Calculated properties

- CuY (Pm-3m), on the lattice of YZn: optB86b-vdW (remark: without LO-TO splitting) maximum zone-center phonon frequency (no LO-TO splitting) 121 1/cm
- SiGe5Sb8 (Pm): DFT (PBEsol) volume per atom 30 A^3/atom